Computed values

Compound  Symmetry  System  Theory  Remark  Result
Lu8O8H7F  R3m  at 15 GPa  r2SCAN  -  harmonic average of the effective mass of holes over crystal directions 1.267 m_0
rhombohedral C3H12AlN  R3m  under an applied pressure of 1 GPa  HSE06+D3  -  length of lattice vector a 8.930 Å; c 6.361 Å; crystal density 1.010 g/cm3; nearest-neighbor distance averaged over all atoms 1.231 Å; shortest N–neighbor distance in the first coordination shell 1.470 Å; maximum distance from N to its first-shell neighbors 1.470 Å
orthorhombic iron ruthenium silicide Fe5Ru4Si3  Imm2  constrained to the Fe5Co4Si3 lattice  PBEsol  -  net spin moment 0.9 μ_B/atom
tetragonal beryllium calcium telluride BeCaTe2  I-42d  -  PBEsol  doubtful: it relaxed to a cell whose proportions differ from the given one's by over 8%  volume per atom 27 A^3/atom
orthorhombic Rh2La2MgLiSi4  C222  -  PBEsol  -  theoretical E_gap 0.0 eV
tetragonal tantalum boride Ta3B2  P4/mbm  -  HSE06  -  incompressibility 277 GPa
LiIn5S4Se4  P-42m  +2% uniaxial strain along [110]  r2SCAN  -  E(ε) − E(0) 1.859 meV per atom; σ_uniaxial (tensile > 0) 1.165 GPa
rhombohedral YMg2AsO6  R3  -  HSE06  doubtful: two programs disagree under PBEsol  harmonic average of the effective mass of holes over crystal directions 3.842 m_0
Ga6TeSe2S3  P3m1  +1.5% uniaxial strain along [1-100]  HSE06+D3  -  volume per atom 25 A^3/atom
tetragonal scandium iridium iron boride ScIrFeB2  I-4m2  -  r2SCAN+rVV10  -  N(E) within ~0.2 eV of EF 0.395 states/eV per atom; spin polarization around the Fermi energy -10.45 %; largest single-site spin moment (m_max) 2.302 Bohr magnetons
orthorhombic sodium lithium sulfide Na3LiS4  Amm2  -  r2SCAN  -  volume per atom 25 A^3/atom
monoclinic C6H9N3S2  P2_1  under biaxial strain of -1.2% in the (001) plane  r2SCAN+D3(BJ)  -  volume per atom 11 A^3/atom
monoclinic Ti-Co-Ni-Al compound Ti4CoNiAl5  Pm  under biaxial strain of -1% in the (010) plane  PBEsol  -  volume per atom 15 A^3/atom
TiNiGe  P4/nmm  -  r2SCAN  -  N(E) within ~0.2 eV of EF 0.456 states/eV per atom
monoclinic Rh-Co-Ni-Al compound Rh4CoNiAl6  C2/m  -  MACE-MPA-0 (machine-learned potential)  -  modulus of rigidity (Hill average) 95.00 GPa; Young's modulus (Voigt–Reuss–Hill average) 244.8 GPa; polycrystalline Poisson's ratio ν (Hill average) 0.288; longitudinal sound velocity vl (polycrystalline) 6.601 km s⁻¹; isotropic aggregate VS 3.599 km s⁻¹; θD from elastic constants 507.7 K
Nb2Pd3Ag  P4mm  on the lattice of Hf2Pd3Ag  HSE06  -  theoretical E_gap 0.0 eV
tetragonal SnCu2Hf2SiAs2  P-4m2  -  HISS  -  theoretical E_gap 0.0 eV
rhombohedral mercury beryllium telluride Hg3Be2Te5  R-3m  -  PET-OMAD-S (machine-learned potential)  without LO-TO splitting  highest-frequency Γ mode without LO–TO splitting 257 cm-1
tetragonal Ca-Au-In compound CaAu4In2  I4/mmm  -  PBEsol  -  volume per atom 20 A^3/atom
orthorhombic niobium vanadium boride NbVB2  Amm2  -  PBEsol  -  N(E) within ~0.4 eV of EF 0.297 states/eV per atom
Sn6GeSi5  P3m1  -0.75% biaxial strain in the (11-20) plane  GFN1-xTB (tight binding)  -  volume per atom 27 A^3/atom
orthorhombic Hg2Pb2SeTe3  Pmm2  -  LDA  doubtful: it includes the strain energy of another functional's geometry  heat of formation -0.2 eV/atom
orthorhombic Mo-Ir-Co compound MoIr2Co  Amm2  -  HSE06  -  theoretical E_gap 0.0 eV
rhombohedral barium palladium oxide BaPd4O8  R-3m  -  HSE06  -  N(E) within ~0.4 eV of EF 0.609 states/eV per atom
BeZn3S3Se  Cm  -  PET-OMAD-S+D3(BJ) (machine-learned potential)  -  volume per atom 18 A^3/atom
NpGa2  Fd-3m  -  LDA  without LO-TO splitting  highest-frequency Γ mode without LO–TO splitting 272 cm-1
trigonal FeRbO6I  P312  under an applied pressure of 20 GPa  PBEsol  doubtful: it relaxed to a cell whose proportions differ from the given one's by over 8%  harmonic average of the effective mass of holes over crystal directions 1.384 m_0; largest single-site spin moment (m_max) 1.629 Bohr magnetons
Sc5GaN6  C2/m  +1% biaxial strain in the (001) plane  r2SCAN  -  harmonic average of the effective mass of holes over crystal directions 0.431 m_0; E(ε) − E(0) 3.199 meV per atom; average in-plane stress (σxx + σyy)/2 (tensile > 0) 4.822 GPa
trigonal SiGeC2  P3m1  under an applied pressure of 2 GPa  GFN1-xTB (tight binding)  -  harmonic average of the effective mass of holes over crystal directions 0.795 m_0
orthorhombic C4H10N2O4  Pccn  under biaxial strain of +2% in the (010) plane  rVV10  -  theoretical E_gap 4.9 eV
Ta3TiRh4Cu16  P-43m  -  PBEsol  -  N(E) within ~0.4 eV of EF 0.484 states/eV per atom
orthorhombic Al4NiPtAgIr  Pmmm  -  rMS-RPBEl  doubtful: it includes the strain energy of another functional's geometry  heat of formation -0.7 eV/atom